| compound | space group | theory | bulk modulus [GPa] |
|---|---|---|---|
| SrSnF₄ (strontium tin fluoride) | P4/nmm | DFT (r2SCAN) | 27 |